Calculated properties

compound	space group	system	functional	result
CaPtAs(112̄0) slab	No. 187	8.4-Å-thick slab	r²SCAN	mean nearest-neighbour distance 2.600 angstrom; slab thickness d between the centres of the outermost atoms 6.859 angstrom; shortest nearest-neighbor distance 2.389 angstrom
SrRh₂Zn	-	film with its surfaces parallel to the (112̄0) planes, ~11 Å thick, indexed on the ordered crystal's axes, outermost Rh replaced by Co	GGA-PBEsol	mean nearest-neighbour distance 2.511 angstrom; geometric thickness (center to center of the outermost atoms) 8.737 angstrom; substituent–host nearest-neighbor distance in the film 2.373 angstrom
FeSeS	P21/c	(010) surface, 8.3 Å film	HSE	mean nearest-neighbour distance 2.252 angstrom; slab thickness d between the centres of the outermost atoms 7.126 angstrom; shortest nearest-neighbor distance 2.211 angstrom
Fe2Al	P-3m1	(0001) surface, 5.1 Å film	GGA-PBEsol	mean nearest-neighbour distance 2.293 angstrom; slab thickness d between the centres of the outermost atoms 3.273 angstrom; shortest nearest-neighbor distance 2.279 angstrom
Ga₃As₂Sb(101̄0) slab	No. 157	18.5-Å-thick slab	r²SCAN	mean nearest-neighbour distance 2.475 angstrom; slab thickness d between the centres of the outermost atoms 17.22 angstrom; shortest nearest-neighbor distance 2.405 angstrom
La4Br5Cl	C2/m	(010) surface, 4.0 Å film	r²SCAN	mean nearest-neighbour distance 2.910 angstrom; slab thickness d between the centres of the outermost atoms 2.812 angstrom; shortest nearest-neighbor distance 2.832 angstrom
InGa₃AsSb₃(010) slab	No. 8	13.8-Å-thick slab	r²SCAN	mean nearest-neighbour distance 2.718 angstrom; slab thickness d between the centres of the outermost atoms 12.00 angstrom; shortest nearest-neighbor distance 2.547 angstrom
Ge5Si3C2	Imm2	(010) surface, 7.3 Å film	r²SCAN	mean nearest-neighbour distance 2.129 angstrom; slab thickness d between the centres of the outermost atoms 6.949 angstrom; shortest nearest-neighbor distance 1.844 angstrom
Ni₆In₂N(111) slab	No. 225	17.3-Å-thick slab	r²SCAN	mean nearest-neighbour distance 2.058 angstrom; slab thickness d between the centres of the outermost atoms 15.93 angstrom; shortest nearest-neighbor distance 1.845 angstrom
Co₂Ni₃As₂(110) slab	No. 72	10.0-Å-thick slab	r²SCAN	mean nearest-neighbour distance 2.327 angstrom; slab thickness d between the centres of the outermost atoms 8.932 angstrom; shortest nearest-neighbor distance 2.244 angstrom
ScBiS₂(010) slab	No. 15	7.3-Å-thick slab	r²SCAN	mean nearest-neighbour distance 2.548 angstrom; slab thickness d between the centres of the outermost atoms 5.736 angstrom; shortest nearest-neighbor distance 2.428 angstrom
V₆WO₁₂(112̄0) slab	No. 148	8.9-Å-thick slab	r²SCAN	mean nearest-neighbour distance 1.906 angstrom; slab thickness d between the centres of the outermost atoms 7.828 angstrom; shortest nearest-neighbor distance 1.787 angstrom
rock-salt InAs(110) slab	No. 225	16.0-Å-thick slab	r²SCAN	mean nearest-neighbour distance 2.775 angstrom; slab thickness d between the centres of the outermost atoms 14.13 angstrom; shortest nearest-neighbor distance 2.740 angstrom
TiTaGe(001) slab	No. 139	14.1-Å-thick slab	r²SCAN	mean nearest-neighbour distance 2.665 angstrom; slab thickness d between the centres of the outermost atoms 11.53 angstrom; shortest nearest-neighbor distance 2.623 angstrom
La₂PdO₂(100) slab	No. 139	7.9-Å-thick slab	r²SCAN	mean nearest-neighbour distance 2.381 angstrom; slab thickness d between the centres of the outermost atoms 6.338 angstrom; shortest nearest-neighbor distance 2.284 angstrom
KCuTe(112̄0) slab	No. 194	8.8-Å-thick slab	HSE	mean nearest-neighbour distance 2.758 angstrom; slab thickness d between the centres of the outermost atoms 7.026 angstrom; shortest nearest-neighbor distance 2.436 angstrom
NbV₄Pt₅(101) slab	No. 123	10.7-Å-thick slab	r²SCAN	mean nearest-neighbour distance 2.561 angstrom; slab thickness d between the centres of the outermost atoms 10.10 angstrom; shortest nearest-neighbor distance 2.335 angstrom
VPt₄(110) slab	No. 87	4.3-Å-thick slab	r²SCAN	mean nearest-neighbour distance 2.596 angstrom; slab thickness d between the centres of the outermost atoms 3.120 angstrom; shortest nearest-neighbor distance 2.572 angstrom
HfPd₃Al₂(101̄0) slab	No. 164	7.7-Å-thick slab	r²SCAN	mean nearest-neighbour distance 2.560 angstrom; slab thickness d between the centres of the outermost atoms 6.565 angstrom; shortest nearest-neighbor distance 2.498 angstrom
TiAu	-	(100) film, about 14 Å thick, with Pt for the outermost Au	GGA-PBEsol	mean nearest-neighbour distance 2.715 angstrom; geometric thickness (center to center of the outermost atoms) 11.53 angstrom; substituent–host nearest-neighbor distance in the film 2.581 angstrom
Ti₂FePt(110) slab	No. 123	8.1-Å-thick slab	r²SCAN	mean nearest-neighbour distance 2.515 angstrom; slab thickness d between the centres of the outermost atoms 6.404 angstrom; shortest nearest-neighbor distance 2.363 angstrom
La5Ag4Cu	P4/mmm	(101) surface, 7.2 Å film	r²SCAN	mean nearest-neighbour distance 2.994 angstrom; slab thickness d between the centres of the outermost atoms 6.235 angstrom; shortest nearest-neighbor distance 2.600 angstrom
SrMg3La2	P4/mmm	(101) surface, 15.1 Å film	r²SCAN	mean nearest-neighbour distance 3.379 angstrom; slab thickness d between the centres of the outermost atoms 13.63 angstrom; shortest nearest-neighbor distance 3.185 angstrom
LaRhNP(100) slab	No. 129	7.8-Å-thick slab	r²SCAN	mean nearest-neighbour distance 2.034 angstrom; slab thickness d between the centres of the outermost atoms 6.055 angstrom; shortest nearest-neighbor distance 1.688 angstrom